First-principles data

| formula | space group | case | theory | remark | result |
|---|---|---|---|---|---|
| wurtzite zinc monoxide | #186 | V_{Zn}-Ga_{Zn} associate, charge 0, spin 1/2, about C1 symmetry, nucleus: Zn with 4 O at 1.94 to 2.00 Å, 2.0 Å from the atom with the most spin | PBEsol on HSE06 geometries | the isotropic part lacks core polarization | isotropic hyperfine coupling constant of ⁶⁷Zn -13.5 MHz; axial hyperfine parameter b(⁶⁷Zn) (where A∥ = a + 2b) -2.01 MHz |
| bare Pt(111) | - | one impact of a neutral 6.8 eV Xe atom, incident at 45° from the normal, on a line that passes 1.40 Å from Pt at the top and 1.12 Å from Pt at the top, slab at 0 K, depths below the host's highest atom, negative above it | r2SCAN molecular dynamics | one trajectory, not a mean | distance from the impinging particle to its closest neighbor after 1.3 fs of simulation time 4.43 Å; distance from the impinging particle to its closest neighbor after 24 fs of simulation time 3.89 Å; distance from the impinging particle to its closest neighbor after 44.4 fs of simulation time 3.47 Å; distance from the impinging particle to its closest neighbor after 64.8 fs of simulation time 3.12 Å; distance from the impinging particle to its closest neighbor after 85.7 fs of simulation time 2.80 Å; distance from the impinging particle to its closest neighbor after 107.9 fs of simulation time 2.46 Å |
| monoclinic hafnium(IV) oxide | - | V_{O}-Si_{Hf} associate, q = -1, S = 1/2, 3-fold coordinated O site with a mean Hf–O distance of 2.08 Å, approximate C1 symmetry | DD-PBE0 on HSE06 geometries | - | net unpaired spin on all hafnium atoms combined 0.22 electrons; net unpaired spin on all oxygen atoms combined 0.27 electrons; net unpaired spin on all silicon atoms combined 0.51 electrons |
| alpha-aluminum(III) oxide | #167 | H_{i}-Ge_{Al} associate, charge +1, spin 1/2, about C1 symmetry, nucleus: O with 3 Al at 1.85 to 1.99 Å and 1 Ge at 1.93 Å, 1.93 Å from the atom with the most spin | r2SCAN on HSE06 geometries | this charge is never the stable one; the sign means little, as η is near 1 | ¹⁷O quadrupolar coupling constant CQ -2.70 MHz |
| 4H-SiC(0001) with bilayer steps and an adsorbed H layer | - | reaction SiH2(g) + H* → SiH3* (insertion in a surface bond) at a surface C atom at a step's edge, 2.62 nm² surface cell | transition-state theory on r2SCAN+rVV10 | not checked against measurements; a barrierless path may exist; a structure isn't fully relaxed | log10 of the gas-surface reaction rate in s⁻¹ per free site at a reactant gas pressure of 1 Torr and 1100 °C 1.3; log10 of the gas-surface reaction rate in s⁻¹ per free site at a reactant gas pressure of 1 Torr and 1350 °C 1.6; log10 of the gas-surface reaction rate in s⁻¹ per free site at a reactant gas pressure of 1 Torr and 1600 °C 1.8 |
| NEt3 adsorbed on β-Si3N4(0001) with 6.0 F and 6.0 NH per nm² | - | molecularly adsorbed at 0.67 per nm² | r2SCAN+rVV10 | - | minimum non-bonding separation of adsorbate H from surface F 2.37 Å |
| the gas-phase dissociative electron attachment e⁻ + MoCpCl2 → MoCl2 + Cp⁻ | - | - | B2GP-PLYP-D3(BJ)//ωB97X-D3(BJ) | not checked against measurements | 0 K thermochemical limit for the reaction 2.12 eV |
| S at the Cu(111)/Al-terminated wurtzite AlN(0001) coincidence interface | - | 0.72 nm² of interface per solute atom, surface cell ratio 13:9, relative rotation 13.9°, residual AlN strain -2.2% / -2.2% | r²SCAN | not checked against measurements; an idealized interface, with no sites tried inside the AlN; the conductor would break within itself first | free-surface segregation energy of a solute from a substitutional site in bulk Cu to the Cu fracture surface (negative if bound) -2.21 eV |